Computed values

EuUBr6 (C2/c); r2SCAN+rVV10; average partial charge on europium by Bader partitioning 1.68 e; average partial charge on uranium by Bader partitioning 2.18 e; average partial charge on bromine by Bader partitioning -0.64 e
C₁₄H₁₀AgN₅O₃S₂ (P2/c); r2SCAN+rVV10 shifted to the HSE06 gap; index of refraction at 589 nm along a principal axis tilted 14° from a 1.68; index of refraction along b at a wavelength of 589 nm 2.18; index of refraction at 589 nm for light polarized 19° from the c-axis 2.32